hydrogen-passivated germanium (110) surface outside the reaction site, reaction GeCl2(g) → GeCl2* (addition to dangling bonds; the Ge atom bridges the two sites) at two bonded surface atoms (bare Ge and bare Ge), 1.36 nm² supercell by transition-state theory on HSE06-D3(BJ)//r2SCAN+rVV10 (remark: r2SCAN+rVV10 missed its lab check on barriers; a barrierless path may exist; a lower path may exist) => log10 k (s⁻¹) for barrier crossing from the adsorbed state, 300 °C 10.6, log10 k (s⁻¹) for barrier crossing from the adsorbed state, 400 °C 10.9, log10 k (s⁻¹) for barrier crossing from the adsorbed state, 500 °C 11.1
α-cristobalite SiO2(101) surface with a coverage of 4.9 Cl/nm², etch step (*O)SiCl3 + HCl(g) + H2O(g) → *OH + H2O(g) + SiCl4(g) (HCl breaking the last Si-O back bond, with H2O as the proton's relay; once the site has reacted with 2 HCl), cell area 1.63 nm² by HSE06-D3(BJ)//r2SCAN+rVV10 with a CCSD(T) cluster correction (remark: r2SCAN+rVV10 missed its lab check on barriers) => ΔE‡ relative to the adsorbed reactants 1.81 eV, energy of the transition state with respect to the infinitely separated reactants 1.26 eV, reverse activation barrier with respect to the adsorbed final state 1.78 eV, overall energy barrier (largest increase from any state to a subsequent one, including desorption) 1.81 eV
wurtzite ZnO(10-10) surface, hydroxylated to 3.0 terminal OH nm⁻² and 3.0 bridging OH nm⁻², with 3.0 H2O nm⁻², reaction O-H* + ZrCp(NMe2)3 → O-Zr(C5H5)(NMe2)2* + HNMe2 (first ligand exchange), 1.34 nm² supercell by RPBE//r2SCAN+rVV10 (remark: r2SCAN+rVV10 missed its lab check on barriers; a higher saddle may lie on the way; the saddle covers only a later part of the step; the saddle covers only part of the step; the saddle may be that of another motion) => E_b,rev referenced to the adsorbed products 0.24 eV
TiC [Fm-3m], interstitial F, F takes a site of C and pushes that atom out, under 1 bar of F2, if no compound forms by r2SCAN+rVV10 on rescaled r2SCAN geometries (remark: not checked against measurements; beyond the dilute limit, so only a formal value) => log10 of the fluorine solubility (atoms per host atom) at 100 °C 8.3, log10 of the fluorine solubility (atoms per host atom) at 400 °C 3.0, log10 of the fluorine solubility (atoms per host atom) at 800 °C 0.6
rutile TiO2 [P42/mnm], Ni on Ti's site, charge +1, spin 1/2, about C1 symmetry, nucleus: O with 1 Ni at 1.88 Å and 2 Ti at 1.90 to 2.07 Å, 2.62 Å from the atom with the most spin by DD-PBE0 on HSE06 geometries (remark: this charge is never the stable one; the ground state is unsure) => isotropic hyperfine interaction with the oxygen-17 nucleus -3.90 MHz, A_dip(¹⁷O) (A∥ = A_iso + 2A_dip) -4.72 MHz, ¹⁷O quadrupole coupling constant -7.10 MHz, net spin within the atom's Voronoi cell 0.021 electrons
non-crystalline Ga-Zn oxide of metal composition Ga:Zn = 2:1, O atom (bonded to 3 Ga at 1.86 to 1.95 Å), pristine, quenched model 8 by LAK on r2SCAN geometries (remark: such values missed their lab check; a learned potential made the glass) => ¹⁷O NMR quadrupolar coupling parameter C_Q 6.64 MHz
amorphous SiO2 between W(110) electrodes with 1.8 more O per nm², added O atom (bonded to 6 W at 1.96 to 2.68 Å; 3.6 Å into the electrode from the electrode's outer plane) at interstitial O (3.6 Å into the electrode from the electrode's outer plane) in a stack by PBEsol ΔSCF on r2SCAN geometries (remark: atoms' shifts narrowly missed their lab check; one small model of the interface; the stack has a lower, rebuilt form) => O 1s BE (vs. E_F, calibrated to one measured line) 532.36 eV
sapphire (Al2O3), Ga_Al–La_Al pair, charge +1, spin 1/2, about C1 symmetry, nucleus: Al with 6 O at 1.79 to 2.04 Å, 2.0 Å from the atom with the most spin by r2SCAN on HSE06 geometries (remark: the isotropic part lacks core polarization) => ²⁷Al Fermi contact coupling A_iso -11.2 MHz, ²⁷Al anisotropic hyperfine constant b (A∥ = a + 2b) 0.58 MHz
reaction NiCp(NO)(g) + 4 N2O(g) → Ni(s) + 5 CO(g) + 5/2 H2(g) + 9/2 N2(g) by RPBE//rev-vdW-DF2 (remark: this method missed its lab check, putting depositions too far uphill) => ΔE_el for the reaction -6.22 eV, reaction free energy at 200 °C with each gas at 1 bar -12.14 eV, reaction free energy at 300 °C with each gas at 1 bar -13.18 eV, reaction free energy at 400 °C with each gas at 1 bar -14.23 eV
reaction 3 MoH2Cp2(g) + 2 Si2Cl6(g) + 12 H2(g) → Mo3Si(s) + 3 SiCl4(g) + 15 C2H4(g) by rev-vdW-DF2 (remark: this method missed its lab check, putting depositions too far uphill) => ΔE_el for the reaction -1.47 eV, reaction free energy at 200 °C with each gas at 1 bar -2.60 eV, reaction free energy at 300 °C with each gas at 1 bar -3.22 eV, reaction free energy at 400 °C with each gas at 1 bar -3.78 eV
monoclinic HfO2, In_Hf–V_O pair, charge -3, on the O site with 3 Hf at 2.04 to 2.14 Å, atom: O with 2 Hf at 2.02 to 2.08 Å and 1 In at 2.14 Å, 2.1 Å from the defect by HSE06 ΔSCF on r2SCAN geometries (remark: such values missed their lab check) => oxygen 1s core-electron binding energy minus its value at the same site in the defect-free lattice -1.02 eV, O 1s XPS chemical shift vs. the mean of all oxygen sites in the defect-free crystal -1.28 eV
HCl adsorbed on Si-terminated IrSi(011) (axes b < a < c) precovered with 10.2 P per nm², 1.57 nm² cell by RPBE//rev-vdW-DF2 (remark: the same calculation in rev-vdW-DF2 missed its lab check on clean surfaces) => binding energy to the surface (negative if bound) 0.05 eV, coverage-induced change in adsorption energy from the clean surface (positive if weaker) 0.06 eV
WSi2 [I4/mmm], N bound to the W vacancy by r2SCAN (remark: not checked against measurements) => base-10 logarithm of the number of vacancies per host atom needed to bind half of the nitrogen atoms at 100 °C -37.2, base-10 logarithm of the number of vacancies per host atom needed to bind half of the nitrogen atoms at 400 °C -21.1, base-10 logarithm of the number of vacancies per host atom needed to bind half of the nitrogen atoms at 800 °C -13.6
lone Ru adatom on Ru(0001) precovered with 0.25 ML of Cl by r2SCAN+rVV10 (remark: this method missed its lab check on metal adatoms; the slab's magnetism may be an artefact; the added element's arrangement is assumed; one such structure, met by chance) => E_ads (free-atom reference) after it has entered or rearranged the surface -5.423 eV
AlN, B_Al–H_i pair, N↑ − N↓ equivalent to 0 μB at q = +1 and 1 μB at q = 0 by DD-r2SCAN (remark: one charge is never the lowest (negative U)) => (+/0) thermodynamic transition level above the valence band edge 4.84 eV, (+/0) thermodynamic transition level below the conduction band edge 1.81 eV
N2O* → NO* + N* on Mo(110) precovered with 4.5 N(CH3)2/nm², supercell area of 1.12 nm² by RPBE//rev-vdW-DF2 (remark: the layer rearranges into a higher form than its reference, and a lower one may exist; any barrier to entering the layer is left out; no saddle, as the path falls straight to the products) => E_a,app along the proposed path (gas-phase reactant as reference) -0.87 eV